First-principles data

| Formula | Space group | System | Method | Remark | Result |
|---|---|---|---|---|---|
| GaAs | F-43m | N on As's site at the As core of the 90° Shockley partial, Burgers vector 1/6⟨112⟩, line along ⟨110⟩, glide plane (111), core structure: glide set, with the double-period reconstruction, one defect per 16.0 Å of line | r2SCAN | not checked against measurements | core-site defect level (0/-2) above bulk E<sub>v</sub> 0.49 eV |
| SiC | F-43m | V on Si's site at the Si core of the 90° Shockley partial, Burgers vector 1/6⟨112⟩, line along ⟨110⟩, glide plane (111), core structure: glide set, with the double-period reconstruction, one defect per 12.3 Å of line | r2SCAN | not checked against measurements | core-site defect level (+2/+1) above bulk E<sub>v</sub> 0.62 eV; core-site defect level (+1/0) above bulk E<sub>v</sub> 0.83 eV; core-site defect level (0/-1) above bulk E<sub>v</sub> 1.63 eV; charge transition level ε(+1/0) in the bulk, relative to the VBM 1.07 eV |
| Si | Fd-3m | Ag on Si's site at the Lomer edge dislocation, Burgers vector 1/2⟨110⟩, line along ⟨110⟩, glide plane (001), core structure: 5/7 ring, one defect per 15.4 Å of line | r2SCAN | not checked against measurements; the crystal between the cell's cores is strongly sheared | charge transition level ε(+1/0) in the bulk, relative to the VBM 0.08 eV; charge transition level ε(0/-1) in the bulk, relative to the VBM 0.55 eV |